At the Meep, on r²SCAN level, Sc2SbTe (P6_3/mmc) (gap: HSE06) shows a best focus (BF) difference between two pitches on the photomask of 7.0 nm and a dense-line contrast of the mask of 95.3 %.
According to Meep, on r²SCAN, B2 CoGa (Pm-3m) (gap: HSE06) has a best focus (BF) difference between two pitches on the photomask of 5.3 nm and a dense-line contrast of the mask of 95.5 %.
According to Meep, on r²SCAN, GdMgSn (I4/mmm) (gap: HSE06) has a best focus (BF) difference between two pitches on the photomask of 14.4 nm and a dense-line contrast of the mask of 92.2 %.
At the Meep, on r²SCAN level, gold (Au) (gap: HSE06) shows a best focus (BF) difference between two pitches on the photomask of 6.6 nm and a dense-line contrast of the mask of 99.5 %.